Calculated properties

Calculations on Mg6SeTe5 [Cmmm] ((001) plane strained biaxially by +2.4%) with MACE-MPA-0 (machine-learned potential) yield a min. optical phonon freq. at Γ (imag. as negative) of -110.5 1/cm. Calculations on KNi2Se2 [I4/mmm] with PET-MAD-S 1.6 (machine-learned potential) yield a min. optical phonon freq. at Γ (imag. as negative) of -33.94 1/cm. With GFN1-xTB (tight binding), we obtain for GeSi7 [P-43m] ((001) plane strained biaxially by -2.4%) a min. optical phonon freq. at Γ (imag. as negative) of 90.46 1/cm. With SevenNet-l3i5 (machine-learned potential), we obtain for HfRu2W [Pmmm] a min. optical phonon freq. at Γ (imag. as negative) of -96.48 1/cm. Calculations on AlBNP [P3m1] ((0001) plane strained biaxially by -1%) with PBE yield a min. optical phonon freq. at Γ (imag. as negative) of 185.4 1/cm, an average high-frequency dielectric constant of 7.370 and a n∞ (orientational average) of 2.715. With PBEsol, we obtain for AlTiW [P-6m2] a min. optical phonon freq. at Γ (imag. as negative) of -99.55 1/cm. Calculations on MgO2Zn [P-4m2] ((100) plane strained biaxially by -1.2%) with PBE yield a min. optical phonon freq. at Γ (imag. as negative) of 179.3 1/cm. Calculations on NbSi2Ti [P-6m2] with PET-MAD-S 1.6 (machine-learned potential) yield a min. optical phonon freq. at Γ (imag. as negative) of 161.1 1/cm.